Crystal; Theory; Remark; Exchange diffusion barrier with a surface atom [eV]
isolated W adatom on Nb(100); r2SCAN+rVV10; this method missed its lab check on barriers; 1.823